DFT results

Calculations on bis(ethylcyclopentadienyl)ruthenium adsorbed on a full inhibitor layer of pivalic acid (bound by tBuCOOH + OH* → C5H9O2* + H2O; 2.8 per nm²) on amorphous SiO2 with 4.1 OH per nm² (1.45 nm² cell) with r²SCAN+rVV10 (remark: not checked against measurements; one patch of a glass that a learned potential made; the slab has a lower form) yield a non-dissociative adsorption energy (negative if bound) of -0.66 eV.
With ωB97M-V//r²SCAN+rVV10, we obtain for tetrakis(ethylmethylamido)hafnium adsorbed on a full inhibitor layer of bis(dimethylamino)dimethylsilane (bound by SiMe2(NMe2)2 + H* → SiC4H12N* + C2H7N; 1.7 per nm²) on non-crystalline HfO2 with 6.7 surface OH groups per square nanometer (cell footprint 1.19 nm²) (remark: not checked against measurements; one patch of a glass that a learned potential made) a non-dissociative adsorption energy (negative if bound) of -1.18 eV.
Calculations on tris(dimethylamino)silane adsorbed on bare Ru(0001) (1.01 nm² cell) with RPBE//r²SCAN+rVV10 (remark: not checked against measurements) yield a non-dissociative adsorption energy (negative if bound) of 1.34 eV.
With HSE06-D3(BJ)//r²SCAN+rVV10, we obtain for WCl5 adsorbed on a full inhibitor layer of acetylacetone (enol) (bound by Hacac + OH* → C5H7O2* + H2O; 3.6 per nm²) on non-crystalline Al2O3 with 7.2 surface OH groups per square nanometer (cell footprint 1.11 nm²) (remark: not checked against measurements; one patch of a glass that a learned potential made; the slab has a lower form) a non-dissociative adsorption energy (negative if bound) of -0.74 eV.
With RPBE//r²SCAN+rVV10, we obtain for W(CO)6 adsorbed on bare (100) face of TiN (cell footprint 1.16 nm²) (remark: not checked against measurements) a non-dissociative adsorption energy (negative if bound) of 0.78 eV.
With r²SCAN+rVV10, we obtain for MoCl5 adsorbed on a full inhibitor layer of pentanenitrile (bound by BuCN → C5H8N* + ½ H2; 2.7 per nm²), less one molecule per cell, on clean (110) facet of W (cell footprint 1.48 nm²) (remark: not checked against measurements) a non-dissociative adsorption energy (negative if bound) of -4.79 eV.
Calculations on H2 adsorbed on a full inhibitor layer of benzaldehyde (bound by benzaldehyde → C7H5O* + ½ H2; 2.0 per nm²) on clean (110) facet of Mo (cell footprint 1.54 nm²) with rev-vdW-DF2//r²SCAN+rVV10 (remark: r2SCAN+rVV10 missed its lab check on layers' densities and losses) yield a non-dissociative adsorption energy (negative if bound) of -0.23 eV.
Calculations on Mo(C6H6)2 adsorbed on a full inhibitor layer of acetic acid (bound by AcOH + NH2* → C2H3O2* + NH3; 4.3 per nm²) on NH2/NH-terminated amorphous Si3N4 (4.3 NH2/nm², 4.3 NH/nm²) (cell footprint 1.16 nm²) with optB88-vdW//r²SCAN+rVV10 (remark: not checked against measurements; a structure isn't fully relaxed; one patch of a glass that a learned potential made; the slab has a lower form) yield a non-dissociative adsorption energy (negative if bound) of -0.93 eV.
Calculations on MoO2Cl2 adsorbed on a full inhibitor layer of acetic acid (bound by AcOH + OH* → C2H3O2* + H2O; 5.7 per nm²), less one molecule per cell, on wurtzite CoO(0001) with 5.7 bridging OH per nm² (a model of cobalt's native oxide) (1.40 nm² cell) with HSE06-D3(BJ)//r²SCAN+rVV10 (remark: not checked against measurements; includes a rearrangement of the surface) yield a non-dissociative adsorption energy (negative if bound) of -1.77 eV.
Calculations on 1,2,4-triazole adsorbed on bare Cu(111) (0.88 nm² cell) with r²SCAN+rVV10 yield a non-dissociative adsorption energy (negative if bound) of -0.95 eV.